DFT results

At the DFT-r2SCAN level, triclinic Au1 Ba24 In16 P31 (space group P1) shows a density of 4.75 g/cc and a formation energy with respect to competing phases of 14 meV/atom.
At the DFT-r2SCAN level, tetragonal Ba2 Ga1 O2 Pd1 (space group P4/nmm) shows a magnetic moment of 0.00 μ_B/atom.
At the DFT-PBEsol level, CsYSc4Zr2N8 (space group R-3m) shows a density of 5.55 g/cc and a formation energy with respect to competing phases of 70 meV/atom.
According to r2SCAN+rVV10, cubic Al1 Be2 Ir1 (space group Fm$\bar{3}$m) has an atomic volume of 10.9 Å³ per atom.
At the the study of doping limits (r2SCAN, against HSE06's band edges) level, tetragonal Al17 Li1 Te32 Zn6 (space group P$\bar{4}$) shows a VBM-referenced Fermi energy at the hole-doping limit of 0.81 eV, an upper limit of the Fermi level under n-type doping, measured down from the CBM of 0.99 eV and a doping limit (lesser of n-type and p-type) of 0.81 eV.
At the DFT-r2SCAN level, Cs2AgInCl6 double perovskite (space group #225) shows an ion-clamped dielectric constant (r²SCAN) of 3.44.
At the r2SCAN+rVV10 level, rhombohedral ordered BSe$_{0.5}$S$_{0.5}$ (space group R3m) shows a K$_0$ of 55 GPa.
At the DFT-r2SCAN level, cubic Mn1 Os1 Ru1 Sn1 (space group F$\bar{4}$3m) shows a computed band-gap energy of 0.00 eV.
According to DFT-r2SCAN, tetragonal Ge1 Mo1 Si1 (space group I4mm) has a density of 7.67 g/cc, a formation energy with respect to competing phases of 58 meV/atom, an energy of cohesion of 4.98 eV/atom and an electronic density of states at the Fermi level N(E$_F$) of 0.07 per eV per atom.
At the DFT-PBEsol level, hexagonal Cu1 Sb1 (space group P6$_3$/mmc) shows a magnetic moment of 0.00 μ_B/atom.
At the DFT-r2SCAN level, cubic Mo1 O7 V2 (space group Pa$\bar{3}$) shows a K$_0$ of 82 GPa.
According to DFT-r2SCAN, the (110) face of tetragonal Cu2 Mg1 Y2 (space group P4/mbm) has a vacuum work function of 3.46 eV.
According to DFT-r2SCAN, Ag2BiCu4O8 (space group I4/mmm) has a density of 6.20 g/cc, a formation energy with respect to competing phases of 88 meV/atom, an energy of cohesion of 3.71 eV/atom and an electronic density of states at the Fermi level N(E$_F$) of 0.33 per eV per atom.
At the DFT-r2SCAN level, tetragonal Ge8 Mo7 Si8 Ta1 (space group P4mm) shows a magnetic moment of 0.00 μ_B/atom.
According to PBE0, tetragonal Cr1 O4 Ta1 (space group I4$_1$md) has a magnetic moment of 0.00 μ_B/atom.
According to a learned potential, on slabs that it relaxed and DFT didn't, rhombohedral Ag2 Cl2 Pt2 Sb4 Sr5 (space group R$\bar{3}$m) has a weighted surface energy ⟨γ⟩ from the Wulff construction (slabs optimised with an ML potential, not with DFT) of 0.39 J/m², an area fraction of the dominant facet family in the Wulff shape (MLIP-relaxed slabs, no DFT relaxation) of 68 %, a flatness of the equilibrium crystal shape from slabs relaxed with a machine-learning potential rather than DFT of 3.95, an equilibrium morphology elongation (slabs optimised with an ML potential, not with DFT) of 1 and a Wulff shape sphericity (MLIP-relaxed slabs, no DFT relaxation) of 0.67.